{"formula": "hexagonal molybdenum indium carbide (Mo₃InC₂)", "sg": "P6₃/mmc", "xc": "vdW-DF2", "remark": "doubtful: it includes the strain energy of another functional's geometry", "enthalpy of formation [eV per atom]": 0.17}
{"formula": "trigonal Ga₂In₂SSe₅", "sg": "P3̄m1", "xc": "BEEF-vdW", "enthalpy of formation [eV per atom]": -0.44}
{"formula": "P2Se3", "sg": "P-3m1", "xc": "DFT-r2SCAN", "remark": "doubtful: it includes the strain energy of another functional's geometry", "enthalpy of formation [eV per atom]": 0.10}
{"formula": "tetragonal NbAu intermetallic", "sg": "P4/mmm", "xc": "PET-OMat-S (machine-learned potential)", "enthalpy of formation [eV per atom]": -0.13}